| crystal | space group | case | theory | remark | binding energy Eb of the defect pair (negative for attraction) [eV] |
|---|---|---|---|---|---|
| orthorhombic Ti8Al7Ge | Fmmm, orthorhombic | middle dopant pair | r²SCAN+SOC | doubtful: it includes the strain energy of another functional's geometry | 0.047 |
| Be8PO7 | Cm | far pair | TPSS | doubtful: it includes the strain energy of another functional's geometry | -1.402 |
| triclinic Ca5H5BrCl9 | P1, triclinic | dopants close together | HISS+SOC | doubtful: it includes the strain energy of another functional's geometry | -0.002 |
| rhombohedral Cd9SnSe8 | R3m, rhombohedral | dopants on mutually distant sites | SOGGA | doubtful: it includes the strain energy of another functional's geometry | -0.244 |
| trigonal BiSb11Te12 | P-3m1, trigonal | middle dopant pair | r²SCANh | doubtful: it includes the strain energy of another functional's geometry | 0.001 |
| tetragonal YSc6Se7S | P-4m2, tetragonal | middle dopant pair | r2SCAN meta-GGA | doubtful | 0.271 |
| monoclinic Zr9Si15Ge2C22 | Cm, monoclinic | dopants on mutually distant sites | r2SCAN meta-GGA | doubtful: the cells may differ in a second way, such as a distortion that only some of them made, so their differences needn't come from the stated change | -0.692 |
| Ga5SiP2As3Sb | Cm | far pair | CHGNet 0.3.0 (machine-learned potential) | - | 0.096 |